First-principles data

## W2ReS5Se, 2D form
r²SCAN+rVV10 results
remark: doubtful
workfunction: 3.98 eV

## SnZrS2Te2, 2D form, ε_biax = -0.75% in plane
PBE results
remark: doubtful
workfunction: 4.98 eV

## Ta2W2MoS10, 2D form
vdW-DF-cx results
workfunction: 5.87 eV

## MoReTe4, sheet
PBEsol results
workfunction: 4.46 eV

## molybdenum ditelluride, 2D form, uniaxial ε = +1.5% along the shortest lattice translation
PBE results
workfunction: 4.59 eV

## VSnSe4, 2D form, ε_biax = +0.75% in plane
PBE results
workfunction: 5.56 eV

## Zn2In2S5, 2D form, ε_biax = +1% in plane
PBE results
remark: doubtful
workfunction: 3.97 eV

## MgP2ZrS6, 2D form, constrained to the MgP2TiS6 lattice
PBE results
remark: doubtful: the cells may be in different spin or electronic states, so their differences needn't come from the stated change
workfunction: 4.14 eV